First-principles data

Crystal, Symmetry, Functional, Remark, Formation energy from the elements [eV atom⁻¹], measured
orthorhombic Ca2SnSe4, Pbam, r2SCAN+D3(BJ)-ATM, -, -1.49, -
CaCoGeSi2, I4mm, HSE06, -, -0.32, -
sulvanite Cu3NbTe4, P-43m, PBEsol, -, -0.25, -
rhombohedral Ca2PI, R-3m, PBEsol, -, -1.52, -
orthorhombic Pb2HfTiO6, Imm2, optB86b-vdW, doubtful: it includes the strain energy of another functional's geometry, -2.59, -
rhombohedral Sr2SeTe, R-3m, PBEsol, -, -1.89, -
WGeSi, I4mm, BEEF-vdW, -, -0.06, -
tetragonal TiMo5Ir2, P-4m2, OFR2, doubtful: it includes the strain energy of another functional's geometry, -0.24, -
tetragonal ZrGaIn2, I4/mmm, HSE06, -, -0.41, -
ZrPdIn2, P4/mmm, PET-MAD-S 1.6 (machine-learned potential), -, -0.50, -
monoclinic Mg5HgO6, C2/m, SevenNet-l3i5 (machine-learned potential), -, -2.19, -
monoclinic Rb2LaScS4, P2/m, r²SCAN, -, -2.07, -
orthorhombic Ag2PbSTe2, Cmc21, PBEsol, -, -0.02, -
Hf2ZrZn3Al6, C2/m, r2SCAN+rVV10, -, -0.46, -
tetragonal MgCaTe2, P4/mmm, PBEsol, -, -1.19, -
cubic MgSiO3 perovskite, -, LDA, -, -2.84, "MgSiO3 (I): formation enthalpy = -1548.9 kJ/mol (298.15 K, HF solution calorimetry)"
hexagonal Zr3RhGa5, P-62m, PBEsol, -, -0.73, -
orthorhombic Sn3PtO8, Immm, r²SCAN, -, -1.57, -
trigonal BaLaPt2Bi2, P-3m1, optPBE-vdW, -, -0.90, -
HgAl4Sb4S, R3m, PET-OMat-S (machine-learned potential), -, -0.19, -
tetragonal La3FeGe, P4mm, r2SCAN+rVV10, -, -0.22, -
NiAs-type CoS, P63/mmc, PBEsol, -, -0.43, "formation enthalpy = -20.2 kcal/mol, or -0.438 eV/atom (298 K)"
Cu3Au-type MnNi3, -, PET-OMat-S (machine-learned potential), -, -0.13, -
tetragonal TaSbO5, P4/nmm, LDA, doubtful: it includes the strain energy of another functional's geometry, -2.27, -